* CClF3 [Cmc2_1, No. 36]: optB88-vdW volume 14.5 Å³ per atom